Formula; Space group; System; Functional; E_strain [meV/atom]; Uniaxial stress (+ tensile, − compressive) [GPa]
hexagonal-diamond Ge; No. 194; uniaxial [11-20] strain of +3%, laterally clamped; rev-vdW-DF2; 7.422; 3.241